{"formula": "Y3Ag3Al8", "sg": "C2/m", "case": "Zn substituting for Al (5-fold site), 1 in 16", "xc": "r2SCAN+D3(BJ)", "ΔE_sub [eV]": -0.2}
{"formula": "Ti2OF5", "sg": "Imm2", "case": "V substituting for Ti, 1 in 8", "xc": "HSE", "remark": "doubtful: the cells may differ in a second way, such as a distortion that only some of them made, so their differences needn't come from the stated change", "density of states N(E) averaged over approximately EF ± 0.4 eV [states/eV per atom]": 0.000, "largest atomic spin magnetic moment [Bohr magnetons]": 1.622}
{"formula": "Hf2Pd3Ag", "sg": "P4mm", "xc": "r2SCAN+SOC", "remark": "doubtful: it includes the strain energy of another functional's geometry", "formation energy from the elements [eV atom⁻¹]": -0.7}
{"formula": "SrCa2Te3", "sg": "Immm, #71", "xc": "vdW-DF3-opt2", "remark": "doubtful", "electron effective mass [m_0]": 0.35}
{"formula": "RuSbS", "sg": "P2_1, #4", "xc": "r²SCAN", "remark": "doubtful", "electron effective mass [m_0]": 1.74}
{"formula": "BaCaCuBiO5", "sg": "P4mm, #99", "xc": "HSE", "remark": "doubtful", "density of states N(E) averaged over approximately EF ± 0.4 eV [states/eV per atom]": 0.105, "electron spin polarization in an energy window around EF [%]": -35.22}
{"formula": "ZrNbRu2", "sg": "P4/mmm", "case": "Ti substituting for Zr, 1 in 8", "xc": "GGA-PBEsol", "ΔE_sub [eV]": -0.1}
{"formula": "Y2CoZn", "sg": "P4/mmm", "xc": "MACE-MPA-0 (machine-learned potential)", "formation energy from the elements [eV atom⁻¹]": -0.3}
{"formula": "Ti3SiO8", "sg": "P2/m", "case": "neutral O vacancy (site 2 of 4), 48-atom cell", "xc": "HSE", "theoretical largest energy gap near the Fermi level [eV]": 2.246, "theoretical energy gap between occupied and unoccupied states [eV]": 0.814, "net μ_spin per cell [Bohr magnetons]": 2, "largest atomic spin magnetic moment [Bohr magnetons]": 0.417}
{"formula": "Zr4Co7Ge6", "sg": "Im-3m, #229", "case": "Cd(Zr) defect, 1-in-8 replacement", "xc": "r²SCAN", "ΔE_sub [eV]": 2.8}
{"formula": "Cu2SiS3", "sg": "Fdd2, #43", "case": "(010)-oriented surface, 16.5 Å thick layer", "xc": "HSE", "electron affinity [eV]": 3.9}
{"formula": "4H-stannic sulfide", "case": "As(Sn) defect, 1-in-8 replacement", "xc": "DFT-LDA", "remark": "doubtful: it includes the strain energy of another functional's geometry", "ΔE_sub [eV]": 1.5}